DFT results

When threefold vacancy beside Ti and Mg in HfO2 at Δμ(O) = −2 eV is calculated with VASP (PBEsol, Makov-Payne), the defect correlation energy U is 0.538 eV and the E_b is 2.29 eV.

When Ga2Ni2Si (P-3m1) is calculated with DFT (r2SCAN), the magnetic moment per atom is 0.00 μ_B/atom.

We ran DD-r²SCANH with spin-orbit coupling on Al2CaO6Th (R32) and found that its computed band gap is 7.68 eV.

When NaScSe2 (R-3m) is calculated with r²SCAN+rVV10, the magnetic moment per atom is 0.00 μ_B/atom.

When antiperovskite CFe3Sn (Pm-3m) is calculated with DFT (r2SCAN), the computed band gap is 0.00 eV.

When WSe2:Nb (N_Nb = 10^20.55 cm⁻³, T_growth = 1100 °C, anion share = 0.52) is calculated with our DFT code (r²SCAN), the log₁₀ of the hole density in cm⁻³ is 20.55, the decimal logarithm of the solubility in atoms per cubic centimetre is 21.08 and the μ − μ_sat is -0.359 eV.

When Al4LuNi (Cmcm) is calculated with DFT (r2SCAN), the atomic volume is 16.5 A^3/atom.

When the high-k/metal gate stack of ZrN, 1.8 nm HfO2 and 0.5 nm interfacial SiO2 with 1 Y at the cap plane, 3 atom(s) missing from the O plane and 4 missing from the contact plane is calculated with PBEsol interface line-up with HSE06 oxide band edges, the gate effective work function is 4.45 eV.

We ran r²SCAN-D4 on Mg2(F₂-bdc)(bdc)(dabco) and found that its −ΔE_ads(NF3) is 21.0 kJ mol⁻¹, its density (calc.) is 0.743 g cm⁻³, its largest cavity diameter is 9.09 Å and its diameter of the largest sphere that can pass through the pores is 7.3 Å.

We ran DFT (r2SCAN) on AsCaPd (P63/mmc) and found that its volumetric mass density is 5.72 g cm⁻³, its cohesive energy per atom is 4.06 eV atom⁻¹ and its N(E_F) is 0.788 per eV per atom.

When CH3|Si3|CH3 at −2% strain with 5×10¹² holes per cm² is calculated with VASP (PBE, rigid bands), the electric-field-induced band gap shift is -16 meV, the gate voltage V_g is 0.576 V and the capacitance-equivalent thickness t_CET is 1.80 nm.

We ran DD-r²SCANH with spin-orbit coupling on CaCu2S2 (P-3m1) and found that its computed band gap is 2.59 eV.

We ran DD-r²SCANH with spin-orbit coupling on RbGeBr3 (Pna21) and found that its DD-r²SCANH direct–fundamental gap difference E_g,dir − E_g is 0.00 eV.

When ErNiBi (F-43m) is calculated with DFT (LDA) (remark: 4f levels left out), the computed band gap is 0.18 eV.

When InNNi3 (Pm-3m) is calculated with r²SCAN+rVV10, the atomic volume is 11.2 A^3/atom.

We ran DFT-PBE on the (10-17) surface of Lu2C (R-3m) and found that its work function φ is 3.01 eV.